With GGA-PBEsol, we obtain for CoMnF6 in R-3 a lowest zone-centre optic mode frequency (negative when imaginary) of 134.0 cm^-1.